Simulation summary

Q: What does r2SCAN+rVV10 shifted to the HSE06 gap give for CsDyGeBr₆ (P312) (remark: 4f levels left out)?
A: The photon energy at which the direct absorption coefficient reaches 1 μm⁻¹ is 4.47 eV, the calculated absorption onset relative to the band gap is 0.02 eV, the photon energy at which the direct absorption coefficient reaches 10 μm⁻¹ is 4.51 eV, the direct optical absorption coefficient α at λ = 589 nm is 0.00 per μm and the photovoltaic efficiency limit of a 0.5 μm film from direct optical transitions is 0.0 %.

Q: What does r2SCAN+U+rVV10 shifted to the HSE06 gap give for Mg₂CoBr₆ (P3̄1m)?
A: The photon energy at which the direct absorption coefficient reaches 1 μm⁻¹ is 3.95 eV, the calculated absorption onset relative to the band gap is 0.09 eV, the photon energy at which the direct absorption coefficient reaches 10 μm⁻¹ is 4.52 eV, the direct optical absorption coefficient α at λ = 589 nm is 0.00 per μm and the photovoltaic efficiency limit of a 0.5 μm film from direct optical transitions is 0.0 %.

Task: estimate the r2SCAN+rVV10 shifted to the HSE06 gap result for Sn(OH)Cl (tin(II) hydroxychloride) (C2/m).
Answer: photon energy at which the direct absorption coefficient reaches 1 μm⁻¹ 3.31 eV, calculated absorption onset relative to the band gap 0.06 eV, photon energy at which the direct absorption coefficient reaches 10 μm⁻¹ 3.91 eV, direct optical absorption coefficient α at λ = 589 nm 0.00 per μm and photovoltaic efficiency limit of a 0.5 μm film from direct optical transitions 2.1 %

Q: What does r2SCAN+U shifted to the HSE06 gap give for Ca₄Fe₃CrO₁₀ (P2₁/c)?
A: The photon energy at which the direct absorption coefficient reaches 1 μm⁻¹ is 3.38 eV, the calculated absorption onset relative to the band gap is 0.34 eV, the photon energy at which the direct absorption coefficient reaches 10 μm⁻¹ is 3.67 eV, the direct optical absorption coefficient α at λ = 589 nm is 0.00 per μm and the photovoltaic efficiency limit of a 0.5 μm film from direct optical transitions is 1.8 %.

Q: What does r2SCAN+rVV10 shifted to the HSE06 gap give for C₄H₄ClN₃ (Cmce)?
A: The photon energy at which the direct absorption coefficient reaches 1 μm⁻¹ is 3.52 eV, the calculated absorption onset relative to the band gap is 0.13 eV, the photon energy at which the direct absorption coefficient reaches 10 μm⁻¹ is 3.94 eV, the direct optical absorption coefficient α at λ = 589 nm is 0.00 per μm and the photovoltaic efficiency limit of a 0.5 μm film from direct optical transitions is 1.2 %.

Task: estimate the r2SCAN shifted to the HSE06 gap result for BaF₃ (Pmmn).
Answer: photon energy at which the direct absorption coefficient reaches 1 μm⁻¹ 3.87 eV, calculated absorption onset relative to the band gap 0.11 eV, photon energy at which the direct absorption coefficient reaches 10 μm⁻¹ 4.00 eV, direct optical absorption coefficient α at λ = 589 nm 0.00 per μm and photovoltaic efficiency limit of a 0.5 μm film from direct optical transitions 0.1 %

Task: estimate the r2SCAN shifted to the HSE06 gap result for Ca4H6O (P42/nmc).
Answer: photon energy at which the direct absorption coefficient reaches 1 μm⁻¹ 4.32 eV, calculated absorption onset relative to the band gap 0.13 eV, photon energy at which the direct absorption coefficient reaches 10 μm⁻¹ 4.83 eV, direct optical absorption coefficient α at λ = 589 nm 0.00 per μm and photovoltaic efficiency limit of a 0.5 μm film from direct optical transitions 0.0 %

Q: What does r2SCAN shifted to the HSE06 gap give for Cs3KTe2O8 (P-3m1)?
A: The photon energy at which the direct absorption coefficient reaches 1 μm⁻¹ is 5.28 eV, the calculated absorption onset relative to the band gap is 0.37 eV, the photon energy at which the direct absorption coefficient reaches 10 μm⁻¹ is 5.60 eV, the direct optical absorption coefficient α at λ = 589 nm is 0.00 per μm and the photovoltaic efficiency limit of a 0.5 μm film from direct optical transitions is 0.0 %.

Task: estimate the r2SCAN shifted to the HSE06 gap result for MgAl6O10 (Cm).
Answer: photon energy at which the direct absorption coefficient reaches 1 μm⁻¹ 6.35 eV, calculated absorption onset relative to the band gap 2.50 eV, photon energy at which the direct absorption coefficient reaches 10 μm⁻¹ 7.85 eV, direct optical absorption coefficient α at λ = 589 nm 0.00 per μm and photovoltaic efficiency limit of a 0.5 μm film from direct optical transitions 0.0 %

Q: What does r2SCAN+U+rVV10 shifted to the HSE06 gap give for CsNiIrBr₆ (P312)?
A: The photon energy at which the direct absorption coefficient reaches 1 μm⁻¹ is 3.27 eV, the calculated absorption onset relative to the band gap is 0.07 eV, the photon energy at which the direct absorption coefficient reaches 10 μm⁻¹ is 3.55 eV, the direct optical absorption coefficient α at λ = 589 nm is 0.00 per μm and the photovoltaic efficiency limit of a 0.5 μm film from direct optical transitions is 2.3 %.

Task: estimate the r2SCAN+rVV10 shifted to the HSE06 gap result for CH₆ClN₂NaO₂ (Pmn2₁).
Answer: photon energy at which the direct absorption coefficient reaches 1 μm⁻¹ 7.13 eV, calculated absorption onset relative to the band gap 0.56 eV, photon energy at which the direct absorption coefficient reaches 10 μm⁻¹ 7.46 eV, direct optical absorption coefficient α at λ = 589 nm 0.00 per μm and photovoltaic efficiency limit of a 0.5 μm film from direct optical transitions 0.0 %

Task: estimate the r2SCAN shifted to the HSE06 gap result for PbB₂O₃F₂ (P31m).
Answer: photon energy at which the direct absorption coefficient reaches 1 μm⁻¹ 6.95 eV, calculated absorption onset relative to the band gap 0.21 eV, photon energy at which the direct absorption coefficient reaches 10 μm⁻¹ 7.01 eV, direct optical absorption coefficient α at λ = 589 nm 0.00 per μm and photovoltaic efficiency limit of a 0.5 μm film from direct optical transitions 0.0 %

Q: What does r2SCAN+rVV10 shifted to the HSE06 gap give for C4H4O5N (P-1)?
A: The photon energy at which the direct absorption coefficient reaches 1 μm⁻¹ is 4.14 eV, the calculated absorption onset relative to the band gap is 0.06 eV, the photon energy at which the direct absorption coefficient reaches 10 μm⁻¹ is 4.47 eV, the direct optical absorption coefficient α at λ = 589 nm is 0.00 per μm and the photovoltaic efficiency limit of a 0.5 μm film from direct optical transitions is 0.0 %.

Task: estimate the r2SCAN shifted to the HSE06 gap result for BaSiF₆ (barium hexafluorosilicate) (R3̄m).
Answer: photon energy at which the direct absorption coefficient reaches 1 μm⁻¹ 10.38 eV, calculated absorption onset relative to the band gap 0.54 eV, photon energy at which the direct absorption coefficient reaches 10 μm⁻¹ 10.73 eV, direct optical absorption coefficient α at λ = 589 nm 0.00 per μm and photovoltaic efficiency limit of a 0.5 μm film from direct optical transitions 0.0 %

Q: What does r2SCAN+rVV10 shifted to the HSE06 gap give for Al(SH)Se (Cm)?
A: The photon energy at which the direct absorption coefficient reaches 1 μm⁻¹ is 4.01 eV, the calculated absorption onset relative to the band gap is 0.91 eV, the photon energy at which the direct absorption coefficient reaches 10 μm⁻¹ is 4.91 eV, the direct optical absorption coefficient α at λ = 589 nm is 0.00 per μm and the photovoltaic efficiency limit of a 0.5 μm film from direct optical transitions is 0.9 %.

Task: estimate the r2SCAN shifted to the HSE06 gap result for Ac(CN₂)Cl (P2₁/m).
Answer: photon energy at which the direct absorption coefficient reaches 1 μm⁻¹ 5.41 eV, calculated absorption onset relative to the band gap 0.36 eV, photon energy at which the direct absorption coefficient reaches 10 μm⁻¹ 5.61 eV, direct optical absorption coefficient α at λ = 589 nm 0.00 per μm and photovoltaic efficiency limit of a 0.5 μm film from direct optical transitions 0.0 %

Q: What does r2SCAN shifted to the HSE06 gap give for NaPuO(PO₄) (C2/c)?
A: The photon energy at which the direct absorption coefficient reaches 1 μm⁻¹ is 3.19 eV, the calculated absorption onset relative to the band gap is 0.40 eV, the photon energy at which the direct absorption coefficient reaches 10 μm⁻¹ is 3.33 eV, the direct optical absorption coefficient α at λ = 589 nm is 0.00 per μm and the photovoltaic efficiency limit of a 0.5 μm film from direct optical transitions is 2.6 %.

Q: What does r2SCAN+rVV10 shifted to the HSE06 gap give for C₂₃H₁₈Ag₂N₁₂ (P1)?
A: The photon energy at which the direct absorption coefficient reaches 1 μm⁻¹ is 3.60 eV, the calculated absorption onset relative to the band gap is 0.03 eV, the photon energy at which the direct absorption coefficient reaches 10 μm⁻¹ is 4.75 eV, the direct optical absorption coefficient α at λ = 589 nm is 0.00 per μm and the photovoltaic efficiency limit of a 0.5 μm film from direct optical transitions is 0.7 %.

Task: estimate the r2SCAN shifted to the HSE06 gap result for BiAlGeO5 (Pbam).
Answer: photon energy at which the direct absorption coefficient reaches 1 μm⁻¹ 4.34 eV, calculated absorption onset relative to the band gap 1.04 eV, photon energy at which the direct absorption coefficient reaches 10 μm⁻¹ 4.80 eV, direct optical absorption coefficient α at λ = 589 nm 0.00 per μm and photovoltaic efficiency limit of a 0.5 μm film from direct optical transitions 0.0 %

Q: What does r2SCAN shifted to the HSE06 gap give for Mg₂SeS (I4̄2d)?
A: The photon energy at which the direct absorption coefficient reaches 1 μm⁻¹ is 4.02 eV, the calculated absorption onset relative to the band gap is 0.06 eV, the photon energy at which the direct absorption coefficient reaches 10 μm⁻¹ is 4.92 eV, the direct optical absorption coefficient α at λ = 589 nm is 0.00 per μm and the photovoltaic efficiency limit of a 0.5 μm film from direct optical transitions is 0.0 %.

Q: What does r2SCAN+rVV10 shifted to the HSE06 gap give for C18H26N6O10 (P-1)?
A: The photon energy at which the direct absorption coefficient reaches 1 μm⁻¹ is 4.95 eV, the calculated absorption onset relative to the band gap is 0.23 eV, the photon energy at which the direct absorption coefficient reaches 10 μm⁻¹ is 5.44 eV, the direct optical absorption coefficient α at λ = 589 nm is 0.00 per μm and the photovoltaic efficiency limit of a 0.5 μm film from direct optical transitions is 0.0 %.

Task: estimate the r2SCAN shifted to the HSE06 gap result for Li₂GaAlSi₂O₈·2H₂O (P2₁).
Answer: photon energy at which the direct absorption coefficient reaches 1 μm⁻¹ 7.36 eV, calculated absorption onset relative to the band gap 0.96 eV, photon energy at which the direct absorption coefficient reaches 10 μm⁻¹ 7.74 eV, direct optical absorption coefficient α at λ = 589 nm 0.00 per μm and photovoltaic efficiency limit of a 0.5 μm film from direct optical transitions 0.0 %

Q: What does r2SCAN+rVV10 shifted to the HSE06 gap give for TaOBrCl₂ (C2/m)?
A: The photon energy at which the direct absorption coefficient reaches 1 μm⁻¹ is 3.83 eV, the calculated absorption onset relative to the band gap is 0.09 eV, the photon energy at which the direct absorption coefficient reaches 10 μm⁻¹ is 3.88 eV, the direct optical absorption coefficient α at λ = 589 nm is 0.00 per μm and the photovoltaic efficiency limit of a 0.5 μm film from direct optical transitions is 0.2 %.

Task: estimate the r2SCAN shifted to the HSE06 gap result for LiBaLuS₃ (Cmcm).
Answer: photon energy at which the direct absorption coefficient reaches 1 μm⁻¹ 3.29 eV, calculated absorption onset relative to the band gap 0.59 eV, photon energy at which the direct absorption coefficient reaches 10 μm⁻¹ 4.45 eV, direct optical absorption coefficient α at λ = 589 nm 0.00 per μm and photovoltaic efficiency limit of a 0.5 μm film from direct optical transitions 2.0 %

Task: estimate the r2SCAN+rVV10 shifted to the HSE06 gap result for K8OI3Br3 (R-3m).
Answer: photon energy at which the direct absorption coefficient reaches 1 μm⁻¹ 4.16 eV, calculated absorption onset relative to the band gap 0.95 eV, photon energy at which the direct absorption coefficient reaches 10 μm⁻¹ 6.09 eV, direct optical absorption coefficient α at λ = 589 nm 0.00 per μm and photovoltaic efficiency limit of a 0.5 μm film from direct optical transitions 1.3 %

Q: What does r2SCAN+rVV10 shifted to the HSE06 gap give for C₉H₁₂N₂O₅ (P2₁)?
A: The photon energy at which the direct absorption coefficient reaches 1 μm⁻¹ is 4.08 eV, the calculated absorption onset relative to the band gap is 0.14 eV, the photon energy at which the direct absorption coefficient reaches 10 μm⁻¹ is 4.08 eV, the direct optical absorption coefficient α at λ = 589 nm is 0.00 per μm and the photovoltaic efficiency limit of a 0.5 μm film from direct optical transitions is 0.0 %.

Task: estimate the r2SCAN+U shifted to the HSE06 gap result for LaMn₄O(BO₃)₃ (Cm).
Answer: photon energy at which the direct absorption coefficient reaches 1 μm⁻¹ 4.45 eV, calculated absorption onset relative to the band gap 0.61 eV, photon energy at which the direct absorption coefficient reaches 10 μm⁻¹ 5.81 eV, direct optical absorption coefficient α at λ = 589 nm 0.00 per μm and photovoltaic efficiency limit of a 0.5 μm film from direct optical transitions 0.0 %

Q: What does r2SCAN+rVV10 shifted to the HSE06 gap give for C₇H₆N₂O₃ (P2₁/c)?
A: The photon energy at which the direct absorption coefficient reaches 1 μm⁻¹ is 2.95 eV, the calculated absorption onset relative to the band gap is 0.04 eV, the photon energy at which the direct absorption coefficient reaches 10 μm⁻¹ is 3.98 eV, the direct optical absorption coefficient α at λ = 589 nm is 0.00 per μm and the photovoltaic efficiency limit of a 0.5 μm film from direct optical transitions is 4.9 %.

Task: estimate the r2SCAN+rVV10 shifted to the HSE06 gap result for C₆H₁₀N₂Na₂O₁₀S₂Zn (P2₁/c).
Answer: photon energy at which the direct absorption coefficient reaches 1 μm⁻¹ 6.46 eV, calculated absorption onset relative to the band gap 0.30 eV, photon energy at which the direct absorption coefficient reaches 10 μm⁻¹ 7.50 eV, direct optical absorption coefficient α at λ = 589 nm 0.00 per μm and photovoltaic efficiency limit of a 0.5 μm film from direct optical transitions 0.0 %

Q: What does r2SCAN+U shifted to the HSE06 gap give for Na2NiTeO6 (P-31c)?
A: The photon energy at which the direct absorption coefficient reaches 1 μm⁻¹ is 3.38 eV, the calculated absorption onset relative to the band gap is 0.11 eV, the photon energy at which the direct absorption coefficient reaches 10 μm⁻¹ is 3.47 eV, the direct optical absorption coefficient α at λ = 589 nm is 0.00 per μm and the photovoltaic efficiency limit of a 0.5 μm film from direct optical transitions is 1.8 %.

Task: estimate the r2SCAN+rVV10 shifted to the HSE06 gap result for C₁₀H₂Ag₄O₈ (P2₁/c).
Answer: photon energy at which the direct absorption coefficient reaches 1 μm⁻¹ 3.49 eV, calculated absorption onset relative to the band gap 0.12 eV, photon energy at which the direct absorption coefficient reaches 10 μm⁻¹ 3.59 eV, direct optical absorption coefficient α at λ = 589 nm 0.00 per μm and photovoltaic efficiency limit of a 0.5 μm film from direct optical transitions 1.3 %

Task: estimate the r2SCAN shifted to the HSE06 gap result for NaIO₂F₂ (Cmcm).
Answer: photon energy at which the direct absorption coefficient reaches 1 μm⁻¹ 6.28 eV, calculated absorption onset relative to the band gap 0.26 eV, photon energy at which the direct absorption coefficient reaches 10 μm⁻¹ 6.34 eV, direct optical absorption coefficient α at λ = 589 nm 0.00 per μm and photovoltaic efficiency limit of a 0.5 μm film from direct optical transitions 0.0 %